Calculated properties

According to PBEsol ΔSCF on r²SCAN+rVV10 geometries, a surface Ga atom (bonded to 3 O, and to Cl of the adsorbate; 0.2 Å below the adsorbate-free surface's top heavy atom) beside intact adsorbed SiMe3Cl on bare (010)-oriented β-Ga2O3 surface (θ = 0.73 nm⁻²) (remark: its lab check passed, but had no case like this; the surface is metastable, as it has a lower form; its calibration, in a metal, may not carry over; at best metastable, as a reacted form is lower) has a core-level Ga 2p3/2 binding energy (from the vacuum level of the adsorbate-free surface, calibrated to one measured line) of 1123.15 eV.